First-principles data

Compound; Case; Theory; Remark; Activation energy for reaction out of the adsorbed state from the Arrhenius equation at 250 °C [eV]; log10 of the first-order rate constant for reaction of the adsorbed species, in s⁻¹, at 250 °C; Base-10 logarithm of the reactive sticking coefficient, 250 °C
amorphous SiO2 with 4.1 OH per nm²; "reaction O-[C5H13O2Si]* + HfCp2Me2 → O-Hf(C5H5)2Me* + [C5H13O2Si]Me (HfCp2Me2 = bis(cyclopentadienyl)dimethylhafnium) at a full inhibitor layer of trimethoxy(propyl)silane (bound by Si(nPr)(OMe)3 + H* → SiC5H13O2* + CH4O; 2.8 per nm²), 1.45 nm² cell, gas at 10 Pa"; transition-state theory on HSE06-D3(BJ)//r²SCAN+rVV10; "not checked against measurements; from a constrained structure, not a true saddle; one patch of a glass that a learned potential made; the slab has a lower form; with estimated vibrations"; 3.43; -20.9; -33.7